Simulation summary

| compound | space group | functional | remark | calculated energy band gap [eV] |
|---|---|---|---|---|
| InAsO4 | C2221 | MS2 | doubtful: it relaxed to a cell whose proportions differ from the given one's by over 8% | 2.57 |
| SrZnF4 | Cmcm, No. 63 | r2SCAN | - | 4.80 |